formula	case	theory	remark	surface excess stress parallel to the cell edge of length 5.92 Å (positive values indicate tension) [N/m]	surface stress τ transverse to the 5.92 Å unit-cell edge (τ > 0 tensile) [N/m]	magnitude of the shear component of the surface stress along the 5.92 Å axis [N/m]
(110)-cut slab of B1-MgO (Fm-3m) with 10 cationic layers and vacuum on both sides	2 adsorbed HF per face in a 2×2 cell (50 Å²)	r2SCAN+rVV10	not checked against measurements	-2.62	1.00	0.00